When a Zr2Hf3CN4(110) slab in I4/mmm, #139 (4.5 Å film) is calculated with DFT (PBEsol), the surface energy is 1.81 J/m².
When an AlRuNbMg(110) slab in F-43m, #216 (13.3 Å film) is calculated with PET-MAD-S 1.6 (machine-learned potential), the surface energy is 1.65 J/m².
We ran DFT (PBEsol) on a GaPdSc(10-10) slab in P-62m, #189 (6.3 Å film) and found that its surface energy is 1.80 J/m².
When an InTi2(001) slab in Cmcm, #63 (12.0 Å film) is calculated with DFT (PBEsol), the surface energy is 1.83 J/m².
We ran r2SCAN meta-GGA on a CuGe2As3(010) slab in Cc, #9 (11.9 Å film) and found that its surface energy is 0.73 J/m².
We ran optPBE-vdW on an Al4FeLa(001) slab in Pmma, #51 (6.9 Å film) (remark: doubtful: it includes the strain energy of another functional's geometry) and found that its surface energy is 1.21 J/m².
When the (001) surface of V11Co in Immm (12.3 Å film) is calculated with r2SCAN+rVV10, the surface energy is 3.20 J/m².
When a SrGeSe3(001) slab in C2/m, #12 (9.4 Å film) is calculated with DFT-LDA (remark: doubtful: it includes the strain energy of another functional's geometry), the surface energy is 0.31 J/m².
When an AlCu7(11-20) slab in R-3m, #166 (5.2 Å film) is calculated with DFT (PBEsol), the surface energy is 1.71 J/m².
When the (100) surface of HfZrSn in P4/nmm (8.2 Å film) is calculated with PET-MAD-S 1.6 (machine-learned potential), the surface energy is 1.87 J/m².
When a WZn2MgN4(100) slab in I-42m, #121 (7.0 Å film) is calculated with HSE06 hybrid DFT, the surface energy is 2.27 J/m².
We ran DFT (PBEsol) on an ordered Zr0.5Ti0.5O2(001) slab in C2/m, #12 (14.4 Å film) and found that its surface energy is 1.29 J/m².
We ran HSE06 hybrid DFT on a Zn3Ir3Mg2(010) slab in Amm2, #38 (11.8 Å film) (remark: doubtful: it includes the strain energy of another functional's geometry) and found that its surface energy is 1.53 J/m².
When a Rh5Ta4(100) slab in I4/mmm, #139 (4.2 Å film) is calculated with HSE06 hybrid DFT (remark: doubtful: it includes the strain energy of another functional's geometry), the surface energy is 2.85 J/m².
We ran DFT (PBEsol) on an orthorhombic Co2Si(110) slab (8.8 Å film) and found that its surface energy is 2.88 J/m².
We ran DFT (PBEsol) on the (110) surface of CaYRh2 in P4/mmm (7.1 Å film) and found that its surface energy is 1.36 J/m².